First-principles data

1. 1T-HfS2 (P-3m1), Ir on Hf's site: r2SCAN+rVV10 Bader charge on Ir for defect charge state q = -1 0.59 e